First-principles data

According to PBEsol, interstitial H at the metastable form of the coincidence interface of IrAl(110) with O-terminated α-quartz SiO2(0001) (solute coverage 1 atom per 1.27 nm², 10:6 coincidence cell, 0° rotation, SiO2 strained 1.4% and -0.6%) (remark: not checked against measurements; an idealized interface, with no sites tried inside the SiO2; the partner has distorted; the clean interface may be only metastable) has an energy of the solute at its most stable segregation site minus that at an interstitial site in bulk IrAl of -2.46 eV.